Calculated properties

SevenNet-0 (machine-learned potential) gives PdAuAg<sub>6</sub> in No. 123 a formation enthalpy of -0.05 eV atom⁻¹.

DFT (r2SCAN) predicts that Na<sub>4</sub>PbO<sub>3</sub> in No. 9 has a V/N of 17.1 Å3/atom.

PET-OMAD-S (machine-learned potential) predicts that MoGeSi in No. 26 has a formation enthalpy of -0.39 eV atom⁻¹.

DFT (PBE) gives BaSrHfTiO<sub>6</sub> in No. 131 a V/N of 13.6 Å3/atom.

PET-MAD-S 1.6 (machine-learned potential) gives ZrTa2Nb3N6 in C2/m (at 4 GPa) a V/N of 10.9 Å3/atom.

PET-MAD-S 1.6+D3(BJ) (machine-learned potential) predicts that alpha-platinum(IV) oxide in No. 164 (under biaxial strain of +2.4% in the (0001) plane) has an energy relative to the unstrained structure of 17.80 meV/atom and an average in-plane stress (tensile positive) of 10.47 GPa.

DFT (PBEsol) predicts that TaNb5N6 in C2/m has a cell length a of 16.06 Å, a b lattice parameter of 3.076 Å, a cell parameter along the c axis of 5.401 Å, a theoretical density of 9.595 g/cc, a nearest-neighbor distance averaged over all atoms of 2.157 Å and a cell angle beta (conventional cell) of 108.8 °.

DFT (PBE) predicts that a two-dimensional (2D) nanosheet of ordered W<sub>0.5</sub>Mo<sub>0.5</sub>O<sub>2</sub> has an ionization energy of 6.54 eV.

DFT (PBE) gives In<sub>2</sub>GaAl<sub>3</sub>N<sub>6</sub> in No. 8 (remark: doubtful) a m<sub>h</sub>* (harmonic average over directions) of 0.580 m0.

rev-vdW-DF2 gives SnC in Pmma an electronic DOS in a window of about ±0.2 eV centered on the Fermi energy of 0.388 states/eV per atom.

SevenNet-0 (machine-learned potential) gives Ta<sub>3</sub>Mo<sub>3</sub>N<sub>4</sub> in No. 99 (+0.5% axial strain in the [110] direction) (remark: without LO-TO splitting) a highest-frequency Γ mode without LO–TO splitting of 560 cm^-1.

DFT (r2SCAN) gives CdInTeSe in No. 123 (+4.5% axial strain in the [110] direction) a calculated energy gap of 0.00 eV.

PET-MAD-S 1.6 (machine-learned potential) predicts that Hf<sub>2</sub>Pt<sub>2</sub>S<sub>7</sub>Se in No. 8 has an isotropic shear modulus μ (Hill approximation) of 24.47 GPa, a polycrystalline Young's modulus (Hill) of 61.83 GPa, a Poisson's ratio from the Hill-averaged bulk and shear moduli of 0.263, a speed of sound (longitudinal, polycrystalline) of 3.385 km/s, a polycrystalline shear wave velocity of 1.919 km/s and a Debye temperature from elastic constants of 227.2 K.

DFT (LDA) gives ZnSnTe2 in P-6m2 (remark: doubtful) a calculated smallest direct gap of 0.247 eV.

DFT (PBEsol) gives RhPd in No. 123 (-3.6% axial strain in the [110] direction) a min. optical phonon freq. at Γ (imag. as negative) of 153.4 cm^-1.

DFT (r2SCAN) gives Mn<sub>7</sub>NiCr<sub>4</sub>O<sub>16</sub> in No. 21 a maximum atom-resolved spin moment of 4.460 μ_B.